DFT results

Ba$_{2}$Cd$_{6}$Ge$_{3}$ in P$\bar{6}$2m, No. 189
functional: r2SCAN with the coupling to phonons
Sommerfeld constant from r2SCAN with any spin-orbit coupling correction included: 9.62 mJ/(mol K²)